{"formula": "CdCN2(11-20)/ThSiO4(100) heterointerface, lattice match 2", "xc": "r2SCAN+rVV10 with HSE06 band edges", "ΔEv (CdCN2 relative to ThSiO4) [eV]": 2.00, "ΔEc (CdCN2 relative to ThSiO4) [eV]": -1.21}
{"formula": "TiNiSn(100)/Sr2ZnN2(001)", "xc": "r2SCAN+rVV10", "ideal work of separation [J m⁻²]": 1.30, "shortest interfacial contact distance [Å]": 1.82, "interface dipole potential [eV]": 2.52}
{"formula": "BaAgP(10-10)/Si(100) heterointerface, lattice match 2", "xc": "r2SCAN+rVV10 with HSE06 band edges", "ΔEv (BaAgP relative to Si) [eV]": 0.357, "ΔEc (BaAgP relative to Si) [eV]": -0.0234}
{"formula": "Cu(100)/BaO(100)", "xc": "r2SCAN+rVV10", "remark": "this method failed a lab check: work of separation", "ideal work of separation [J m⁻²]": 0.821}
{"formula": "Cu2O(110)/K3OI(110) heterointerface", "xc": "r2SCAN+rVV10 with HSE06 band edges", "ΔEv (Cu2O relative to K3OI) [eV]": -0.0624, "ΔEc (Cu2O relative to K3OI) [eV]": -0.465}
{"formula": "XeF2(211)/trigonal SiO2(01-11), lattice match 2", "xc": "r2SCAN+rVV10", "shortest interfacial contact distance [Å]": 1.58}
{"formula": "β-Ga2O3–β-AlIn0.5Ga0.5O3 heterointerface, strained to β-Al0.25Ga1.75O3 (010)", "xc": "a dielectric-dependent hybrid + spin-orbit coupling", "ΔEc (β-AlIn0.5Ga0.5O3 relative to β-Ga2O3) [eV]": 0.0223, "calculated Eg(β-Ga2O3) [eV]": 5.11, "calculated Eg(β-AlIn0.5Ga0.5O3) [eV]": 5.16}
{"formula": "Ca2Au2Pb (111) surface", "sg": "P4/mbm", "xc": "r²SCAN", "specific surface energy [J m⁻²]": 0.74}